DFT results

| formula | system | method | remark | result |
|---|---|---|---|---|
| reaction MoO2Br2(g) + 2/3 NH3(g) → Mo(s) + 1/3 N2(g) + O2(g) + 2 HBr(g) | - | RPBE//rev-vdW-DF2 | this method missed its lab check, putting depositions too far uphill | electronic reaction energy ΔE_r 6.14 eV; Gibbs free energy change at 200 °C for gaseous reactants and products each at 1 bar 4.88 eV; Gibbs free energy change at 300 °C for gaseous reactants and products each at 1 bar 4.67 eV; Gibbs free energy change at 400 °C for gaseous reactants and products each at 1 bar 4.46 eV |
| low quartz (SiO2) | substitutional arsenic on the silicon site, charge +1, atom: Si with 4 O at 1.60 to 1.68 Å, 3.1 Å from the defect | r2SCAN | - | Si Bader charge q (ground state) 3.23 e; Bader charge difference Δq of Si (defective minus pristine crystal) 0.00 e |